Task: estimate the r²SCAN+rVV10 result for BiSbS3 [C2/m, No. 12].
Answer: gap slope with pressure -211 meV/GPa, theoretical gap slope with log volume 6.13 eV, theoretical least direct gap slope with log volume 1.27 eV and hydrostatic bulk modulus 29.1 GPa

Q: What does r²SCAN+rVV10 give for C2H4AgN5O5 [Cc, No. 9]?
A: The gap slope with pressure is -62.7 meV/GPa, the theoretical gap slope with log volume is 1.57 eV and the hydrostatic bulk modulus is 25.0 GPa.